First-principles data

formula; space group; method; result
Cs2NaCrF6; R-3m; r²SCAN+U; Curie Weiss temperature -0.048 K
Co2Ni5Rh4 intermetallic; C2/m; DFT-r2SCAN; "plasma frequency 5.56 eV; rms Fermi velocity 4.20 ×10⁵ m/s; resistivity times mean free path 8.22 ×10⁻¹⁶ Ω m²; lowest plasma frequency 4.42 eV; highest plasma frequency 6.69 eV; resistivity times mean free path along best axis 5.42 ×10⁻¹⁶ Ω m²"
calcium aluminum antimonide (Ca11AlSb9); Iba2; r²SCAN+rVV10; "hole mass (along b) 0.45 m_e; hole mass (along a) 0.53 m_e; hole mass (along c) 0.56 m_e"
radium titanium oxide (Ra3TiO5); I4/mcm; DFT-r2SCAN; distance to the next valence band 0.00 eV
Co2Ni2Rh intermetallic; C2/m; DFT-r2SCAN; "resistivity times mean free path along worst axis 9.36 ×10⁻¹⁶ Ω m²; spin polarisation of current 42 %"
LaAgSn2 intermetallic; Cmcm; DFT-r2SCAN; "field gradient Vzz (La) 1.29 ×10²¹ V/m²; field gradient's asymmetry (La) 0.79; quadrupole coupling size (La) 6.45 MHz; highest NQR line (La) 1.29 MHz; field gradient Vzz (Ag) -3.09 ×10²¹ V/m²; field gradient's asymmetry (Ag) 0.06"
Sc4MgRhCu2; R-3m; DFT-r2SCAN; "interband ε2 (0.5 eV) 70; interband ε2 (0.75 eV) 41; interband ε2 (1 eV) 18; interband ε2 (1.25 eV) 16; interband ε2 (1.5 eV) 14; interband ε2 (2 eV) 13"
MnIr4Ga3; Pmmm; DFT-r2SCAN; "elastic constant (C44) 72.7 GPa; elastic constant (C55) 111 GPa; elastic constant (C66) 115 GPa"
LaCu2Al5 intermetallic; Immm; DFT-r2SCAN; resistivity times mean free path along worst axis 22.3 ×10⁻¹⁶ Ω m²
Cs3Rb2PuO6; C2/m; r²SCAN shifted to the HSE06 gap; "onset of direct absorption at 1 per μm 3.50 eV; calculated onset above band gap 0.09 eV; onset of direct absorption at 10 per μm 3.59 eV; direct absorption at 589 nm 0.00 per μm; efficiency of an ideal solar cell 0.5 μm thick by direct absorption 1.3 %"
V6Rh5Ir intermetallic; C2/m; DFT-r2SCAN; "elastic constant (C11) 385 GPa; elastic constant (C12) 194 GPa; elastic constant (C13) 159 GPa; elastic constant (C22) 316 GPa; elastic constant (C23) 175 GPa; elastic constant (C33) 406 GPa"
Ba2CaYSe4; P2/m; r²SCAN+rVV10; volume 29.5 Å³ per atom
lanthanum bismuth sulfide (LaBiS); P4/nmm; r²SCAN+rVV10; "elastic constant (C11) 129 GPa; elastic constant (C12) 67.1 GPa; elastic constant (C13) 25.1 GPa; elastic constant (C33) 130 GPa; elastic constant (C44) 31.7 GPa; elastic constant (C66) 68.7 GPa"
BaBiTeO6; P312; DFT-r2SCAN; "plasma frequency 0.76 eV; rms Fermi velocity 1.32 ×10⁵ m/s; resistivity times mean free path 150 ×10⁻¹⁶ Ω m²; lowest plasma frequency 0.48 eV; highest plasma frequency 0.86 eV; resistivity times mean free path along best axis 118 ×10⁻¹⁶ Ω m²"
tetragonal SrC2; I4/mmm; DFT-r2SCAN; mean electron mass 0.48 electron masses
Ce2PtIn8 intermetallic; P4/mmm; DFT-r2SCAN; density 8.50 g/cm³